Calculated properties

We ran DFT (r2SCAN) on Ti substituting for Si at the (211) twin boundary in C11b MoSi2 (substituting on the most open Si site, one solute atom per 0.85 nm²) (remark: not checked against measurements) and found that its segregation energy from a substitutional site in bulk MoSi2 (negative if bound) is -2.22 eV.